Compound, Space group, Method, Theoretical direct band gap with SOC [eV]
CsSnSbS₃, P2₁/m, r2SCAN+rVV10, 1.44
TiMnPtAl, F4̄3m, DFT (r2SCAN), 0.70
C₉H₁₂INO₃, P2₁, r2SCAN+rVV10, 3.88
PbIn2I2Cl2, C2/m, r2SCAN+rVV10, 1.42
Na₂CeWN₄, Pmn2₁, DFT (r2SCAN), 1.20
Zn₂SnTa₂O₈, C2/c, DFT (r2SCAN), 2.97
Cs₂SrTa₆Cl₁₈, R3̄, r2SCAN+rVV10, 1.40
Sr₄Bi₂S, I4/mmm, r2SCAN+rVV10, 0.46